With r2SCAN+rVV10, we obtain for Nb(OEt)5 adsorbed on bare Cu(111) (coverage 0.67 × 10¹⁴ cm⁻², molecular state) a shortest bond from adsorbate Nb to surface Cu of 2.98 Å, a shortest bond from adsorbate O to surface Cu of 2.03 Å, a largest change in Nb-O bond length on adsorption of 0.110 Å, a largest change in C-O bond length on adsorption of 0.024 Å and a largest change in C-H bond length on adsorption of 0.010 Å.